r²SCAN ΔSCF on r²SCAN+rVV10 geometries run on bare W(110), surface W atom (bonded to 10 W, and to Si of the adsorbate; level with the adsorbate-free surface's top heavy atom) beside reacted Si(nPr)(OMe)3 (split into C5H13O2Si (on W) and CH3O (on W)), coverage 0.67 per nm² (remark: its lab check passed, but had no case like this; other products may be lower) finished: core-level W 4f7/2 binding energy (from the Fermi level, calibrated to one measured line) = 30.87 eV, core-level W 4f7/2 binding-energy shift (relative to the substrate's own line) = -0.52 eV, initial-state part of the W 4f7/2 shift (relative to the substrate's own line) = -0.42 eV, final-state (screening) part of the W 4f7/2 shift (relative to the substrate's own line) = -0.10 eV